Calculated properties

When the band of the Si-O stretch of OH bonded to Si (mixed with the motion of the slab's own bonds; bend of OH bonded to Si; 5 modes per cell) at the reacting site before the step O-Hf(C5H5)(OH)2* + H2O → O-Hf(OH)3* + CpH (earlier: HfCp(NMe2)3 binds at O-H and loses NMe2 as HNMe2, then H2O replaces the grafted group's NMe2 with OH, releasing HNMe2 (twice)) on hydroxylated α-cristobalite SiO₂(101) (single silanols, 4.9 OH/nm²) (lateral cell size 1.6 nm²) is calculated with DFT-PBEsol (remark: such values missed their lab check in r2SCAN+rVV10), the intensity-weighted band centre (harmonic) is 923 cm^-1.
We ran r²SCAN+rVV10 on the band of the twist of NH2 bonded to two Hf (mixed with the wag of NH2 bonded to two Hf; 2 modes per cell) at the reacting site before the step N-H* + MoO2Cl2 → N-MoO2Cl* + HCl on aminated monoclinic HfO₂(001) with surface densities of 3.8 bridging NH₂/nm² and 3.8 bridging OH/nm² (lateral cell size 1.1 nm²) (remark: such values missed their lab check in r2SCAN+rVV10) and found that its intensity-weighted band centre (harmonic) is 690 cm^-1.
When the band of the bend of OH bonded to two Al and Hf (the lower in wavenumber of 2 such; 2 modes per cell) at the reacting site before the step O-H* + O-Hf(OH)3* → (O)2Hf(OH)2* + H2O (earlier: HfCl4 binds at O-H and loses Cl as HCl, then H2O replaces the grafted group's Cl with OH, releasing HCl (three times)) on hydroxylated α-Al₂O₃(0001) slab bearing 15.3 bridging OH per square nanometer of surface (lateral cell size 1.4 nm²) is calculated with DFT-PBEsol (remark: such values missed their lab check in r2SCAN+rVV10; less sure, as it couples to atoms that were held), the intensity-weighted band centre (harmonic) is 822 cm^-1.
We ran DFT-PBEsol on the band of the bend of GeH bonded to Ge and two Si (2 modes per cell) at the reacting site before the step Br* + H* → HBr(g) (at the two atoms of one dimer (Ge-Br and Ge-H)) on otherwise H-terminated Si(001)-2×1 (lateral cell size 2.4 nm²) and found that its intensity-weighted band centre (harmonic) is 535 cm^-1.
We ran r²SCAN+rVV10 on the band of the rock of SiH3 bonded to O (2 modes per cell) at the reacting site before the step O-H* + O-SiH3* → (O)2SiH2* + H2 (earlier: SiH3(NiPr2) binds at O-H and loses NiPr2 as HNiPr2) on amorphous InGaZnO₄ with 6.9 OH/nm² (lateral cell size 1.2 nm²) (remark: such values missed their lab check in r2SCAN+rVV10; one small patch, and a learned potential made the glass) and found that its intensity-weighted band centre (harmonic) is 730 cm^-1 and its harmonic freq. (deuterated, H → D) is 560 cm^-1.
When the band of the N-H stretch of weakly hydrogen-bonded NH bonded to two Si (3 modes per cell) at the reacting site after the step N-H* + HfCl4 → N-HfCl3* + HCl on β-Si₃N₄(10-10) with surface densities of 4.5 nm⁻² for NH₂ and 4.5 nm⁻² for NH (lateral cell size 1.3 nm²) is calculated with DFT-PBEsol (remark: such values missed their lab check in r2SCAN+rVV10; the product may have lower forms), the intensity-weighted band centre (harmonic) is 3364 cm^-1.
We ran r²SCAN+rVV10 on a gain peak (mostly the Si-H stretch of SiH bonded to three Ir) in the infrared difference spectrum (after less before, reacting groups only, field normal to the surface, 20 cm-1 line width) of the step SiH3* → SiH2* + H* (earlier: SiH4 dissociates at its bond to H) on clean (111) surface of iridium (lateral cell size 1.0 nm²) (remark: such values missed their lab check in r2SCAN+rVV10; one H had left the Si atom beforehand, which the equation doesn't show; the product may have lower forms) and found that its harmonic vibrational frequency is 2222 cm^-1.
We ran DFT-r2SCAN on C_Si–Hᵢ in zinc-blende SiGe (an ordered alloy, charge 0, C3v symmetry, local vibrational mode: the highest of 4, mainly a stretch of C-H) and found that its harmonic frequency is 2713 cm^-1, its harmonic vibrational frequency (64-site supercell, single k-point) is 2711 cm^-1, its ω_harm (defect H → D) is 1992 cm^-1 and its harmonic vibrational wavenumber after ¹²C → ¹³C isotopic substitution of the defect's C is 2705 cm^-1.
We ran r²SCAN+rVV10 on a gain peak (mostly the antisymmetric C-H stretch of CH3 bonded to Al) in the infrared difference spectrum (after less before, reacting groups only, field normal to the surface, 20 cm-1 line width) of the step AlMe3 → AlMe2* + Me* on Ru(0001), with a quarter layer of O in hcp hollows (2×2) (1.0 nm² cell) (remark: such values missed their lab check in r2SCAN+rVV10; the product may have lower forms) and found that its harmonic vibrational frequency is 3082 cm^-1.
When Al_Zn–Li_Zn in wurtzite zinc oxide (charge 0, Cs symmetry, local vibrational mode: the 3rd highest of 10, mainly a stretch of O-Al) is calculated with DFT-r2SCAN (remark: its lab check passed, but had no case like this), the harmonic frequency is 669 cm^-1.